Simulation summary

crystal	space group	system	method	mean nearest-neighbour distance [Å]	slab thickness d between the centres of the outermost atoms [Å]	shortest interatomic distance d_min [Å]
ScGaAl2P4	P4/mmm	(110) surface, 12.9 Å film	r²SCAN	2.494	10.71	2.425